hybrid DFT (HSE06) run on OsNpNaO6 (P-31c) finished: theoretical minimum vertical gap between the valence and conduction bands = 2.10 eV
r2SCAN+rVV10 run on RbCuHgCl4 (P21/m) finished: theoretical minimum vertical gap between the valence and conduction bands = 1.30 eV, theoretical band gap including spin-orbit coupling = 1.27 eV
r2SCAN+rVV10 run on Pb3K2Cl8 (C2/m) finished: theoretical minimum vertical gap between the valence and conduction bands = 3.87 eV, theoretical band gap including spin-orbit coupling = 3.32 eV
hybrid DFT (HSE06) run on Na2PbC2O6 (R-3) finished: theoretical minimum vertical gap between the valence and conduction bands = 4.91 eV, theoretical band gap including spin-orbit coupling = 4.39 eV, theoretical lowest direct energy gap with spin–orbit effects = 4.57 eV